[DFT (r2SCAN)] monoclinic Ni3Pd4 (space group C2/m): Ni 3d orbital occupancy per atom = 8.7, occupied Ni 3d band centre relative to EF = -2.04 eV, Pd 4d orbital occupancy per atom = 9.3, occupied Pd 4d band centre relative to EF = -3.05 eV
[DFT (r2SCAN)] orthorhombic trititanium aluminide (Ti3Al) (space group Pmmn): 400–700 nm absorption cross section per volume of a sphere in water in the small-particle limit = 13 μm²/μm³, 700–1350 nm absorption cross section per volume of a sphere in water in the small-particle limit = 4.6 μm²/μm³
[r2SCAN+rVV10] triclinic Rb2NaNbS4 (space group P-1): Bader partial charge averaged over Rb sites = 0.84 e, Bader partial charge averaged over Na sites = 0.86 e, Bader partial charge averaged over Nb sites = 1.93 e, Bader partial charge averaged over S sites = -1.11 e
[DFT (r2SCAN)] trigonal BaCaMgF6 (space group P-31c): ratio of bulk to shear moduli (K/G) = 2.62, P-wave velocity VP = 5.02 km/s, shear wave velocity = 2.53 km/s, mean sound velocity vm = 2.83 km/s, T_Debye = 330 K, glass limit of κ_lat = 0.86 W/m·K
[DFT (r2SCAN)] tetragonal MgTaPd14 (space group P4/mmm): nearest-neighbour Ta–Pd distance = 2.72 Å, shortest Pd–Pd distance = 2.74 Å, nearest-neighbour Mg–Pd distance = 2.76 Å
[hybrid DFT (HSE06)] monoclinic CaLaFeMoO6 (space group Pc): calculated band gap Eg = 1.17 eV
[r2SCAN+rVV10] monoclinic PaSnI6 (space group C2/m): heat of formation = -0.89 eV per atom
[r2SCAN+rVV10] orthorhombic Ag3Te2S (space group Cmcm): S 3p orbital occupancy per atom = 4.9, occupied S 3p band centre relative to EF = -3.05 eV
[r2SCAN+rVV10] C8H16CuIN4S2 (space group C2/c): nearest-neighbour N–H distance = 1.02 Å, nearest-neighbour H–C distance = 1.09 Å, nearest-neighbour N–C distance = 1.34 Å, nearest-neighbour C–S distance = 1.71 Å, nearest-neighbour Cu–S distance = 2.19 Å, nearest-neighbour Cu–I distance = 2.56 Å
[hybrid DFT (HSE06)] CaEu2Cu2O6 (space group C2/c): calculated minimum direct band gap = 1.81 eV
[DFT (r2SCAN)] rhombohedral AcPtH2 (space group R-3m): ε1 at 633 nm = -3.2, imaginary part of the dielectric constant at a wavelength of 633 nm = 4.4
[DFT (r2SCAN)] orthorhombic Mg7Pd2In2 (space group Immm): unscreened plasma frequency = 6.00 eV, r.m.s. Fermi speed = 10.1 ×10⁵ m/s, electrical resistivity times electron MFP = 14.2 ×10⁻¹⁶ Ω m², lowest Drude plasma frequency = 5.55 eV, maximum plasma frequency = 6.49 eV, electrical resistivity times electron mean free path (ρ·λ) for transport along the best axis = 12.2 ×10⁻¹⁶ Ω m²
[DFT (r2SCAN)] tetragonal Rh5Zn4Ge (space group P4/mmm): nearest-neighbour Rh–Zn distance = 2.55 Å, nearest-neighbour Rh–Ge distance = 2.56 Å
[DFT (r2SCAN)] orthorhombic Hf3Zn5 (space group Cmcm): heat of formation = -0.24 eV per atom
[r2SCAN shifted to the HSE06 gap] monoclinic InGeF7 (space group P21): refractive index for 589 nm light polarised at an angle of 5° to the a-axis = 1.49, refractive index at 589 nm for light polarized along b = 1.50, refractive index at 589 nm nearly normal to the ab plane = 1.50
[DFT (r2SCAN)] tetragonal Ca2Pd3PtSi4 (space group P-4m2): nearest-neighbour Pd–Si distance = 2.44 Å, nearest-neighbour Pt–Si distance = 2.45 Å, nearest-neighbour Ca–Pd distance = 3.17 Å